Ga at the Pt position (GaPt) in SnPtS4 (P3m1, #156) (1/4 substitution) was studied in PET-OMat-S (machine-learned potential) (remark: doubtful: it includes the strain energy of another functional's geometry), where its energy of substitution equals 0.4 eV. Si at the Sb position (SiSb) (next to 4 Al) in GaAl2Sb3 (I-4m2, #119) (1/15 substitution) was studied in r2SCAN meta-GGA, where its energy of substitution equals 1.3 eV. Li at the Ag position (LiAg) in AgMg2GaS4 (Pmn2_1, #31) (1/4 substitution) was studied in TPSS (remark: doubtful: it includes the strain energy of another functional's geometry), where its energy of substitution equals -2.3 eV. Within DFT (PBEsol), Sb substituting for Ge in Si6C5Ge (P1) (1 in 4) is found to have an energy of substitution of 2.1 eV. Within DFT (PBEsol), Si at the As position (SiAs) in Ag3AsO4 (P-43n, #218) (1/4 substitution) (remark: doubtful: it includes the strain energy of another functional's geometry) is found to have an energy of substitution of -4.2 eV. A substitutional Cd impurity (CdRh) in Rh (1/27 substitution) was studied in DFT (PBEsol), where its energy of substitution equals 0.7 eV. Sb substituting for Ge (6-fold site) in Ge3Si3N8 (Imm2) (1 in 6) was studied in SevenNet-0+D3(BJ) (machine-learned potential), where its energy of substitution equals 2.4 eV. Se at the P position (SeP) in Ga3PAs2 (P3m1, #156) (biaxial ε∥ = +0.5% in (0001) ({111} in cubic indices), 1/4 substitution) was studied in r2SCAN meta-GGA (remark: doubtful: it includes the strain energy of another functional's geometry), where its energy of substitution equals 0.5 eV. Cd at the Al position (CdAl) in Al4Sb2AsP (P-42m, #111) (1/16 substitution) was studied in DFT-LDA (remark: doubtful: it includes the strain energy of another functional's geometry), where its energy of substitution equals 1.1 eV. Hf at the Y position (HfY) (site 1 of 2) in Y2Ni2SiTe (R3m, #160) (1/8 substitution) was studied in revTPSS (remark: doubtful: it includes the strain energy of another functional's geometry), where its energy of substitution equals 0.5 eV. Within PET-OMAD-S (machine-learned potential), Nb at the Ti position (NbTi) in HfTiGa2As2 (C2, #5) (1/6 substitution) is found to have an energy of substitution of 0.2 eV. O at the N position (ON) (next to 2 In, 2 Sc and 2 Y) in YSc2InN4 (Pmmm, #47) (1/16 substitution) was studied in SevenNet-0 (machine-learned potential), where its energy of substitution equals -2.6 eV. Within PBEsol+D3(BJ), N at the O position (NO) (next to 2 Ga) in InGaO3 (R32, #155) (1/24 substitution) (remark: doubtful: it includes the strain energy of another functional's geometry) is found to have an energy of substitution of 4.4 eV. Within DFT (PBEsol), Se substituting for P in Ca2SnPCl3 (P4/mmm) (1 in 4) is found to have an energy of substitution of -0.8 eV. Within PET-OMat-S (machine-learned potential), vanadium at the Ti position (site 2 of 3) in Ti3WAl8 (Amm2, #38) (1/9 substitution) is found to have an energy of substitution of 0.7 eV. Within DFT (PBE), C at the N position (CN) (next to 1 Mo and 2 W) in WMo2AlN4 (P1, #1) (1/12 substitution) is found to have an energy of substitution of 1.2 eV.